First-principles data

crystal  space group  system  theory  remark  result
slab model of the orthorhombic Pca21 ZrO₂ (011) surface (free-standing, 6 cation layers)  -  polar axis c, with 1 × (OH⁻ added on the positive face and H⁺ added on the negative face) per 38 Å² cell  r2SCAN+rVV10  not checked against measurements  bulk-normalized polar displacement at the slab center (component along the bulk polarization) 108 %; magnitude of the in-plane cation–anion polar displacement at the film center 0.225 Å; out-of-plane cation displacement relative to the anions at the slab centre (towards the positive face) 0.218 Å
gas-phase dissociative ionization e⁻ + SnCl2(OiPr) → SnCl2 + OiPr⁺ (rearranged) + 2 e⁻  -  -  PBE0-D3(BJ)//ωB97X-D3(BJ)  not checked against measurements  thermochemical threshold at 0 K 7.00 eV
unsupported (001) thin film of I41/amd anatase TiO₂ with a thickness of 6 metal-atom layers  -  2×2 cell, with 1 NH3 taken up on each face per 57 Å² cell  one-shot HSE06 on r2SCAN+rVV10 orbitals and geometries  not checked against measurements; sensitive to the arrangement of H; the k-mesh can miss a band edge  two-surface average ionization energy (IE) 8.24 eV
bare Si(100), with buckled dimers (p(2×2))  -  Ta atom (bonded to 5 Cl, and to Si of the surface) of intact adsorbed TaCl5, coverage 0.85 per nm²  r2SCAN+rVV10  partly dissociated, with a bond stretched by over 18%; at best metastable, as a reacted form is lower  minimum Ta–Cl bond length 2.25 Å; d_max(Ta–Cl) 2.69 Å; distance from adsorbate Ta to the bonded surface Si atom 2.64 Å; z coordinate relative to the highest non-hydrogen atom of the slab without adsorbate 2.2 Å
N on O's site in amorphous Ga-Zn oxide (Ga:Zn = 2:1)  -  at an O site originally bonded to Ga at 1.89 Å, Ga at 1.93 Å, Ga at 1.96 Å  HISS  a learned potential made the glass; not checked against measurements, and a related check on crystals missed; one site in one model; includes a lasting rearrangement of the glass  energy change on filling the oxygen vacancy from ½N₂ (charge 0 before and -1 after, Fermi level at the conduction band edge, negative if favourable) -1.91 eV; energy change on filling the oxygen vacancy from ½N₂ (charge +2 before and -1 after, Fermi level at the conduction band edge, negative if favourable) -2.32 eV
Nb  -  substitutional palladium dopant  PBEsol  this method makes the host too soft in shear; this method missed its lab check  formation energy change ΔE_form for a -1.5% hydrostatic change in cell volume -65 meV; formation energy change ΔE_form for a +1.5% hydrostatic change in cell volume 63 meV; formation energy relative to the unstrained crystal at -2% biaxial strain in the (110) plane -37 meV; formation energy relative to the unstrained crystal at +2% biaxial strain in the (110) plane 65 meV; ΔE^f (σ ∥ [100], ε = -1%) -15 meV; ΔE^f (σ ∥ [100], ε = +1%) 12 meV
isolated neutral Cs–La atom pair  -  lowest electronic state found, head-on collision, by centre-of-mass energy  scalar-relativistic r2SCAN  not checked against measurements; r2SCAN's free La atom has a configuration that isn't the lowest in CCSD(T)  turning-point distance for a collision energy of 1 eV 2.584 Å; turning-point distance for a collision energy of 3 eV 2.360 Å; turning-point distance for a collision energy of 10 eV 2.050 Å; turning-point distance for a collision energy of 30 eV 1.729 Å; turning-point distance for a collision energy of 100 eV 1.366 Å
step in which adsorbed WO₂Cl₂ and adsorbed Si react to give adsorbed WO₂Cl and adsorbed SiCl on W(110)  -  -  r2SCAN+rVV10//rev-vdW-DF2  the same calculation in rev-vdW-DF2 missed its lab check; a pose with a barely broken bond is lower  reaction barrier referenced to the separately adsorbed reactants 0.67 eV
isolated neutral Na–Tc atom pair  -  lowest electronic state found  scalar-relativistic r2SCAN  -  E(next) − E(lowest) for the electron configurations found at R = 2.2 Å 0.33 eV; E(next) − E(lowest) for the electron configurations found at R = 2.4 Å 0.22 eV
As₂Se₃  #12  yttrium-for-arsenic substitution, on the 4i site with 6 Se neighbours at a mean 2.68 Å, with the pure elements as reservoirs  r2SCAN+rVV10 with HSE06 band edges  not checked against measurements  defect formation enthalpy with the Fermi energy at midgap -4.79 eV; equilibrium charge state for a mid-gap Fermi level 0.00 e
O₂ adsorbed on the Al/Sc termination of Al₃Sc(111)  -  -  rev-vdW-DF2  some starts fell apart, so it may be short-lived  change in zero-point energy upon adsorption 0.02 eV; adsorbate net charge from Bader charge analysis -1.69 e; adsorbate-induced work function change, one adsorbate per 1.16 nm² 0.28 eV; highest harmonic wavenumber of the adsorbate 536 cm^-1
amorphous 1:3:2 indium-gallium-zinc oxide  -  O atom (neighbours Ga at 1.81 Å (which has 4 O), Zn at 1.98 Å (4 O), Ga at 2.04 Å (5 O); 2.53 Å from the defect) at interstitial H (charge -1; as H on metal; nearest metals Zn at 1.7 Å, Zn at 1.7 Å, Zn at 2.4 Å, Zn at 3.1 Å and In at 3.1 Å)  LAK ΔSCF on r2SCAN geometries  not checked against measurements; a learned potential made the glass; usually not the lowest form at this charge; without the cell's charged background, about 0.2 eV higher per unit of positive charge  E_B(O 1s) − ⟨E_B(O 1s, defect-free film)⟩ -0.05 eV
Ti in place of one Mo atom 1.4 Å below the Mo(100) surface  -  -  r2SCAN+rVV10 on rescaled rev-vdW-DF2 geometries  the same calculation in rev-vdW-DF2 missed its lab check on pure metals  Ti_Mo defect formation energy with chemical potentials from solid Ti and solid Mo -0.55 eV; energy of the impurity at this site relative to the same kind of site 4.6 Å deep (negative means more stable here) 0.00 eV
B at the coincidence interface of Cu(111) with bcc Ta(110)  -  one solute atom per 0.78 nm², matched at 14:10 surface cells, rotated by 10.2°, Ta strained by 3.1% and -2.7%  RPBE  the same calculation in r2SCAN missed its lab check; an idealized interface, with no sites tried inside the Ta; the conductor would break within itself first  Δ(2γ_int) per solute atom in the Rice-Wang model, solute on the Cu fracture surface (negative = embrittling) 1.64 eV
amorphous Ga₂O₃ (a-Ga₂O₃)  -  O atom (bonded to 3 Ga at 1.85 to 1.88 Å), defect-free, quenched sample 3  r2SCAN with semicore states  such values missed their lab check; a learned potential made the glass  C_Q(¹⁷O) 5.85 MHz
AlN (wurtzite), Si content 6.25% of cation sites, compensating cation vacancies 2.08% of cation sites  -  (0001) film at -1% biaxial strain, one quasi-random Al44Si3N48 cell  LDA  not checked against measurements  cell parameter a 3.049 Å; c 4.966 Å
the first intermediate in the aqueous oxidation of the Ge-Si bond of Ge(SiH3)(OH)2-SiH3 (a cluster model of SiGe) by HOCl  -  3 further explicit waters, etchant at 1 mol/L, multistep oxidation; at this point: with the bond whole  ωB97M-V/SMD//B3LYP-D4  -  bond order (Wiberg) of the Ge–Si linkage to the departing fragment 0.56; IAO charge on the central Ge atom 0.61 e; IAO charge on the leaving Si 0.77 e
CH₃CC* → CH₂CC* + H* on the Si-terminated NbSi₂(101̄2) surface  -  -  RPBE//rev-vdW-DF2  not checked against measurements  reaction energy with each species adsorbed separately 0.52 eV
gas-phase reaction MgPh2 → MgPh + Ph  -  -  a collision-limit estimate on CCSD(T)//PBE0-D3(BJ)  not checked against measurements  maximum possible log10 k∞ at 200 °C, k∞ in s⁻¹ -15.1; maximum possible log10 k∞ at 300 °C, k∞ in s⁻¹ -9.1; maximum possible log10 k∞ at 400 °C, k∞ in s⁻¹ -4.9
amorphous InGaZnO₄ with a surface OH concentration of 6.9 per nm²  -  reaction O-In(NMe2)2* + H2O → O-In(NMe2)(OH)* + HNMe2 (co-reactant's ligand exchange; following O-H* + In(NMe2)3 → O-In(NMe2)2* + HNMe2; the grafted In is bonded to one O and one OH of the surface), 1.16 nm² cell  transition-state theory on r2SCAN+rVV10  this method missed its lab check on barriers; a barrierless path may exist; one patch of a glass that a learned potential made; the products lie above the transition state  log10 of the rate constant in s⁻¹ from the adsorbed state at 100 °C 9.6; log10 of the rate constant in s⁻¹ from the adsorbed state at 200 °C 10.2; log10 of the rate constant in s⁻¹ from the adsorbed state at 300 °C 10.6; log10 of the rate constant in s⁻¹ from the adsorbed state at 400 °C 10.9
wurtzite GaN with Be on 25% of the cation sites and Si on 25% of the cation sites  -  stress-free, one quasi-random Ga24Be12Si12N48 cell  r2SCAN+rVV10  not checked against measurements  cell parameter a 3.034 Å; c 4.934 Å
AlFI₂* → AlFI* + I* on the Al-terminated Al₃Ta(110) surface  -  -  rev-vdW-DF2  this method puts whole depositions too far uphill  reaction energy with each species adsorbed separately 0.48 eV
polar orthorhombic (Pca21) HfO₂ with Sm on 6.25% of the cation sites and compensating vacancies on 1.56% of the O sites  -  stress-free, one quasi-random Hf30Sm2O63 cell, single domain, axis 1 the long one and 3 along the polarization as counted from fluorite  r2SCAN  not checked against measurements  elastic stiffness coefficient c11 (Voigt notation) 357 GPa; elastic stiffness coefficient c22 (Voigt notation) 388 GPa; elastic stiffness coefficient c33 (Voigt notation) 386 GPa; elastic stiffness coefficient c23 (Voigt notation) 126 GPa; elastic stiffness coefficient c13 (Voigt notation) 107 GPa; elastic stiffness coefficient c12 (Voigt notation) 138 GPa
tetragonal (P42/nmc) HfO2 with Al on 6.25% of the cation sites and Nb on 6.25% of the cation sites  -  clamped to the polar phase's (001) plane at -2% biaxial strain, in its own lowest orientation, one quasi-random Hf28Al2Nb2O64 cell  LDA  not checked against measurements; the tetragonal cell is distorted, and is tetragonal only on average  average ion-clamped dielectric constant ε_∞ 5.14
chlorine-covered silicon (001)-2×1 surface with a single subsurface phosphorus atom immediately under the reacting site  -  reaction SiCl2(g) + Cl* → SiCl3* (insertion in a surface bond) at a surface Si atom, 2.36 nm² cell  transition-state theory on HSE06-D3(BJ)//r2SCAN+rVV10  not checked against measurements; its electronic state is in doubt  decadic logarithm of the kinetic constant in 1/s from the starting configuration of the reaction path at 800 °C 10.9; decadic logarithm of the kinetic constant in 1/s from the starting configuration of the reaction path at 1000 °C 11.0
oxidation of the Si–Si bond in the silicon cluster model SiHF₂-SiH₃ by HO₂⁻ in aqueous solution  -  3 further explicit waters, etchant at 1 mol/L, multistep oxidation  ωB97M-V/C-PCM//B3LYP-D4  this method missed its lab check; no saddle was found, so a constrained structure stands in for it; in ωB97M-V/SMD it lies below a neighboring minimum, so is no barrier from that side  relative Gibbs energy of TS1 (Si-O formation, 25 °C, separated reactants taken as zero) 14.5 kJ/mol
single K atom adsorbed on a suspended 2H-WS₂ monolayer  -  -  r2SCAN+rVV10  depends on the cell's size; not checked against measurements  formation enthalpy of the neutral defect with respect to bcc K -0.72 eV
interstitial H in amorphous Ga-Zn oxide (Ga:Zn = 1:1)  -  162-atom sample no. 7  r2SCAN  a learned potential made the glass; the activation energy is too high, to judge by measurements  percolation barrier for migration, referenced to the deepest site, charge +1 1.27 eV
gas-phase reaction SiH2(NMe2)2 → Si(NMe2)2 + H2  -  -  ωB97M(2)//PBE0-D3(BJ)  the same calculation in ωB97M-V missed its lab check  ΔH^‡(298 K), single step 309.8 kJ/mol
Si(001)-(2×1):Cl  -  reaction SiH4(g) + Cl* → SiH3* + HCl(g) (exchange with a surface group; the two bonds swap partners) at a surface Ge atom next to Si, 2.36 nm² cell  r2SCAN+rVV10  not checked against measurements; includes a rearrangement after desorption; other bonds change too  desorption energy of the gas-phase product -0.10 eV
gaseous PtCl(CO)  -  name: carbonylchloroplatinum  r2SCAN-D4//ωB97X-D3(BJ)  not checked against measurements  vertical IP 10.18 eV; adiabatic ionization energy 9.81 eV; vertical electron affinity 3.47 eV; EA_adiab 3.69 eV; vertical detachment energy of the anion 3.78 eV
BaNb4O6  P4/mmm  r2SCAN structure  LAK + Boltzmann transport with a constant mean free path  the same calculation in r2SCAN missed its lab check  apparent Hall density at T = 295 K based on the magnitude of the average R_H 5.14 ×10²² cm⁻³; Hall mobility per nm of mean free path at 295 K 0.482 cm²/(V s)